DFT results

We ran scalar-relativistic CCSD(T) on an isolated pair of neutral Ca and Au atoms (lowest electronic state found, relative to the separate atoms) (remark: not checked against measurements) and found that its interaction energy (1.8 Å apart) is 4.319 eV, its interaction energy (2 Å apart) is 0.651 eV and its interaction energy (2.2 Å apart) is -1.145 eV.

We ran scalar-relativistic ωB97M-V on an isolated pair of neutral B and Ar atoms (lowest electronic state found, relative to the separate atoms) (remark: not checked against measurements) and found that its interaction energy (0.3 Å apart) is 965.7 eV, its interaction energy (0.35 Å apart) is 672.5 eV, its interaction energy (0.4 Å apart) is 483.2 eV, its interaction energy (0.45 Å apart) is 358.5 eV, its interaction energy (0.5 Å apart) is 274.6 eV and its interaction energy (0.6 Å apart) is 173.7 eV.

When a pair of neutral Nb and Os atoms in vacuum (lowest electronic state found, relative to the separate atoms) is calculated with scalar-relativistic Hartree-Fock (remark: not checked against measurements), the interaction energy (0.35 Å apart) is 10457.6 eV, the interaction energy (0.4 Å apart) is 7178.9 eV, the interaction energy (0.45 Å apart) is 5021.2 eV, the interaction energy (0.5 Å apart) is 3540.7 eV, the interaction energy (0.6 Å apart) is 1888.0 eV and the interaction energy (0.7 Å apart) is 1085.1 eV.

We ran scalar-relativistic r2SCAN on a neutral Cs atom interacting with a second neutral Cs atom in vacuum (lowest electronic state found, relative to the separate atoms) (remark: not checked against measurements) and found that its interaction energy (2.4 Å apart) is 5.115 eV, its interaction energy (2.6 Å apart) is 2.908 eV, its interaction energy (2.8 Å apart) is 1.695 eV, its interaction energy (3 Å apart) is 1.014 eV, its interaction energy (3.25 Å apart) is 0.529 eV and its interaction energy (3.5 Å apart) is 0.233 eV.

We ran scalar-relativistic PBE0 on a pair of neutral N and Ti atoms in vacuum (lowest electronic state found, relative to the separate atoms) (remark: not checked against measurements) and found that its interaction energy (1.4 Å apart) is -4.201 eV.

We ran scalar-relativistic r2SCAN on a pair of neutral He and B atoms in vacuum (lowest electronic state found, relative to the separate atoms) (remark: not checked against measurements) and found that its interaction energy (0.6 Å apart) is 23.54 eV, its interaction energy (0.7 Å apart) is 13.46 eV, its interaction energy (0.8 Å apart) is 8.129 eV, its interaction energy (0.9 Å apart) is 5.342 eV, its interaction energy (1 Å apart) is 3.790 eV and its interaction energy (1.1 Å apart) is 2.764 eV.

We ran scalar-relativistic PBE0 on a pair of neutral He and Sc atoms in vacuum (lowest electronic state found, relative to the separate atoms) (remark: not checked against measurements) and found that its interaction energy (0.6 Å apart) is 78.79 eV, its interaction energy (0.7 Å apart) is 50.88 eV, its interaction energy (0.8 Å apart) is 34.16 eV, its interaction energy (0.9 Å apart) is 23.21 eV, its interaction energy (1 Å apart) is 15.68 eV and its interaction energy (1.1 Å apart) is 10.47 eV.